Simulation summary

We ran r2SCAN meta-GGA on Pt diffusion along the Σ5 (210)[001] symmetric tilt grain boundary in fcc Ir (remark: this method missed its lab check) and found that its segregation energy, E_seg, with respect to the most stable bulk site in Ir (negative for attraction) is -0.50 eV.

We ran RPBE on Ru atom migration along the coincidence-matched Ir(111)/TiN(111) heterointerface with Ti-terminated TiN (16:13 heterointerface supercell, azimuthal angle 13.9°, misfit strain of 0.8% and 0.8% accommodated in TiN) (remark: the same calculation in r2SCAN missed its lab check; an idealized interface; metastable, as the host can rebuild around the defect; not relaxed in its magnetic state) and found that its segregation energy, E_seg, with respect to the most stable bulk site in Ir (negative for attraction) is 0.03 eV.